Simulation summary

Crystal  Symmetry  Method  Remark  Result
triclinic CdAuF5 (cadmium gold fluoride)  P-1  hybrid DFT (HSE06)  -  bulk modulus B 20 GPa
hexagonal intermetallic CrWPt6  P-6m2  DFT (r2SCAN)  doubtful: two programs disagree under PBEsol  formation energy from the elements -0.27 eV atom⁻¹